[r2SCAN] SrAg₂Bi₂ (P4/nmm, #129): root mean square Fermi velocity = 8.45 10⁵ m/s, plasma frequency anisotropy ω_p,mid/ω_p,min = 3.2
[r2SCAN] L21 Ni₂ZnGe: root mean square Fermi velocity = 7.02 10⁵ m/s
[r2SCAN] HfSbTe (P4/nmm, #129): root mean square Fermi velocity = 6.15 10⁵ m/s, plasma frequency anisotropy ω_p,mid/ω_p,min = 3.5
[r2SCAN] LuRuB₂ (Pnma, #62): root mean square Fermi velocity = 1.82 10⁵ m/s
[r2SCAN] full-Heusler LiRh₂Si: root mean square Fermi velocity = 9.45 10⁵ m/s
[r2SCAN] YRuSi (Pnma, #62): root mean square Fermi velocity = 2.77 10⁵ m/s
[r2SCAN] ThMn2Fe3 (P6mm): root mean square Fermi velocity = 1.69 10⁵ m/s, majority-spin plasma frequency squared minus minority-spin plasma frequency squared = 0.0 eV²
[r2SCAN] Zr₂TiTe (I4̄, #82): root mean square Fermi velocity = 1.54 10⁵ m/s
[r2SCAN] TaNbB₄ (Immm, #71): root mean square Fermi velocity = 8.65 10⁵ m/s
[r2SCAN] Y₂Ir (Pnma, #62): root mean square Fermi velocity = 2.55 10⁵ m/s
[r2SCAN] Li₂MnP₂ (P3̄m1, #164): root mean square Fermi velocity = 3.90 10⁵ m/s, majority-spin plasma frequency squared minus minority-spin plasma frequency squared = 3.8 eV²
[r2SCAN] RhSn (P213): root mean square Fermi velocity = 3.20 10⁵ m/s
[r2SCAN] Ti₆Ru₇Sb₃ (P3m1, #156): root mean square Fermi velocity = 1.04 10⁵ m/s
[r2SCAN] LiCu₂Ga (Fm3̄m, #225): root mean square Fermi velocity = 11.93 10⁵ m/s
[r2SCAN] Ir2MnGa (Fm-3m): root mean square Fermi velocity = 5.00 10⁵ m/s
[r2SCAN] Mn₃PdN antiperovskite: root mean square Fermi velocity = 3.38 10⁵ m/s, majority-spin plasma frequency squared minus minority-spin plasma frequency squared = 0.0 eV²
[r2SCAN] Ni₃B (Pnma, #62): root mean square Fermi velocity = 2.62 10⁵ m/s
[r2SCAN] ScIrGe (Ima2, #46): root mean square Fermi velocity = 4.24 10⁵ m/s
[r2SCAN] YCrB₄ (Cmmm, #65): root mean square Fermi velocity = 2.25 10⁵ m/s
[r2SCAN] Zr₂InN (P6₃/mmc, #194): root mean square Fermi velocity = 4.68 10⁵ m/s, plasma frequency anisotropy ω_p,mid/ω_p,min = 1.1
[r2SCAN] NbIr2B2 (Cc): root mean square Fermi velocity = 2.54 10⁵ m/s
[r2SCAN] CuW₃O₉ (P4/mmm, #123): root mean square Fermi velocity = 6.15 10⁵ m/s
[r2SCAN] Rh₂BeSi (Fm3̄m, #225): root mean square Fermi velocity = 7.27 10⁵ m/s
[r2SCAN] ReGa₃ (Pnma, #62): root mean square Fermi velocity = 3.20 10⁵ m/s
[r2SCAN] ZrRuSi (P6̄2m, #189): root mean square Fermi velocity = 4.92 10⁵ m/s
[r2SCAN] ScMoC₂ (Cmcm, #63): root mean square Fermi velocity = 3.54 10⁵ m/s
[r2SCAN+rVV10] Ca2PdH4 (I4/mmm): root mean square Fermi velocity = 8.52 10⁵ m/s, lowest plasma frequency ω_p along any direction = 3.20 eV, resistivity–mean free path product = 21.6 10⁻¹⁶ Ω m², best-axis ρλ product = 17.7 10⁻¹⁶ Ω m², worst-axis ρλ product = 37.9 10⁻¹⁶ Ω m², highest Drude plasma frequency along any direction = 5.07 eV
[r2SCAN] LuZnGe (P63/mmc): root mean square Fermi velocity = 6.39 10⁵ m/s, plasma frequency anisotropy ω_p,mid/ω_p,min = 2.0
[r2SCAN] RbPb₄Bi₃ (R3̄m, #166): root mean square Fermi velocity = 5.66 10⁵ m/s, plasma frequency anisotropy ω_p,mid/ω_p,min = 4.2
[r2SCAN] Pd₇Be (R3, #146): root mean square Fermi velocity = 1.41 10⁵ m/s
[r2SCAN] MnNiAsP (P3m1, #156): root mean square Fermi velocity = 5.30 10⁵ m/s
[r2SCAN] FeAu₃ (P4/mmm, #123): root mean square Fermi velocity = 4.34 10⁵ m/s